Calculations on the N_O-H_i associate in monoclinic ZrO2 in P2_1/c, no. 14 (charge -1, spin 1/2, on the O site with 3 Zr at a mean 2.09 Å, about C1 symmetry, nucleus: Zr with 6 O at 2.13 to 2.28 Å, 1 N at 2.17 Å and 1 H at 2.41 Å, with the most spin) with r²SCAN on HSE06 geometries (remark: hardly checked against measurements for such a metal; this charge is never the stable one; the orbital term is left out, and may be large; the isotropic part lacks core polarization; in a test radical the isotropic part was over 25% off the all-electron value) yield a ⁹¹Zr anisotropic hyperfine coupling constant b (A∥ = a + 2b) of -6.76 MHz.